DFT results

OH-terminated amorphous InGaZnO4 (6.9 OH nm⁻²), HfCl4 adsorbed on a full inhibitor layer of aniline (bound by aniline + OH* → C6H6N* + H2O; 4.3 per nm²), 1.16 nm² cell by HSE06-D3(BJ)//r2SCAN+rVV10 (remark: not checked against measurements; one patch of a glass that a learned potential made; the slab has a lower form) -> molecular E_ads, negative for exothermic adsorption -0.67 eV
OH-terminated amorphous SiO2 (4.1 OH nm⁻²), reaction O-H* + WF6 → O-WF5* + HF at a full inhibitor layer of acetic acid (bound by AcOH + OH* → C2H3O2* + H2O; 3.4 per nm²), less one molecule per cell,, 1.45 nm² cell by optB88-vdW//r2SCAN+rVV10 (remark: not checked against measurements; one patch of a glass that a learned potential made; the slab has a lower form) -> E_TS relative to the separated reactants 0.44 eV, E_a from the adsorbed state 0.96 eV, ΔE_TS, inhibited minus uninhibited surface, each at its best site 0.33 eV, reaction energy from the separated reactants to the adsorbed products -0.56 eV, net reaction energy with reactants and products at infinite separation -0.12 eV
(2×2)-O/Ru(0001) (0.25 ML, hcp hollow), surface Ru atom (bonded to 9 Ru, and to Cl of the adsorbate; 1.2 Å below the adsorbate-free surface's top heavy atom) beside intact adsorbed SiMe3Cl, coverage 0.99 per nm² by RPBE ΔSCF on r2SCAN+rVV10 geometries (remark: its lab check passed, but had no case like this; at best metastable, as a reacted form is lower) -> binding energy E_b of the ruthenium 3d5/2 level with respect to the Fermi energy after calibration to one experimental line 279.63 eV, Ru 3d5/2 BE shift from the substrate signal -0.37 eV
monoclinic hafnium(IV) oxide (space group No. 14), gold interstitial defect (Au_i), net spin 1 μB at charge 0 and 0 μB at charge -1 by HSE06 (remark: one charge is never the lowest (negative U); one vibration describes it poorly; the host also self-traps holes; such values missed their lab check) -> luminescence band width at 0 K for capture of a hole by the defect with charge -1 0.41 eV